Crystal & Symmetry & Case & Functional & Calculated smallest direct gap [eV] \\
\hline
GaAlN2 & R3m, No. 160 & +1.2% isotropic strain within the (0001) plane & DD-r2SCANH & 4.359 \\